First-principles data

At the DFT (PBEsol) level, an iron atom occupying a silicon lattice site in CoSi2 [#225] (remark: not checked against measurements) shows a formation energy relative to that of Fe's most stable site (extreme Co-rich limit, where a native defect costs no energy) of 1.71 eV, a formation energy relative to that of Fe's most stable site (extreme Si-rich limit, where a native defect costs no energy) of 2.35 eV and a formation energy relative to that of Fe's most stable site (chemical potentials midway between their two extremes) of 1.93 eV.